Computed values

r²SCAN run on WC (tungsten carbide) [P-6m2, no. 187], freestanding 1.19-nm-diameter nanowire oriented along the [10-10] direction, 54 atoms per repeat, as W27C27, 300 K, current along the wire (remark: not checked against measurements; magnetic here, unlike the bulk, perhaps spuriously; the k-mesh may miscount a channel) finished: ballistic conductance for a Fermi level shift of -0.2 eV = 2.71 G₀, ballistic conductance for a Fermi level shift of -0.1 eV = 2.60 G₀, ballistic conductance for a Fermi level shift of +0.1 eV = 3.24 G₀, ballistic conductance for a Fermi level shift of +0.2 eV = 3.42 G₀
rev-vdW-DF2//r2SCAN+rVV10 run on Ru(EtCp)2 adsorbed on a free monolayer of MoS2, with one top S in 16 missing, coverage 0.72 per nm², intact (remark: not checked against measurements; the gap nearly closes, so it's sensitive to the cell and method) finished: Ead (negative values indicate attraction to the surface) = -0.78 eV
PBEsol ΔSCF on r2SCAN+rVV10 geometries run on OH-terminated α-cristobalite SiO2(101) bearing 4.9 single Si–OH groups per square nanometer, C atom (in C4H11O3Si; bonded to 3 H and C; one of 2 alike) of the adsorbed product of the step O-Si(OEt)3* + H2O → O-Si(OH)(OEt)2* + EtOH (earlier: Si(OEt)4 binds at O-H and loses OEt as EtOH), coverage 0.61 per nm² (remark: not checked against measurements; the product may have lower forms) finished: core-level C 1s binding-energy shift (relative to C bonded to 3 H and C in gaseous Si(OEt)4) = -0.26 eV
detailed balance with unit sticking on r2SCAN+rVV10//rev-vdW-DF2 run on HF on Al/Ni-terminated NiAl(110) (remark: the same calculation in rev-vdW-DF2 missed its lab check on binding energies) finished: common logarithm of the desorption rate coefficient k_des in s⁻¹ at 200 °C = 11.3, common logarithm of the desorption rate coefficient k_des in s⁻¹ at 300 °C = 11.7, common logarithm of the desorption rate coefficient k_des in s⁻¹ at 400 °C = 11.9